{"compound": "Cd2HfTiO6", "space_group": "R3", "system": "+1.5% axial strain in the [0001] direction", "method": "HSE06", "electron effective mass [m_e]": 0.71}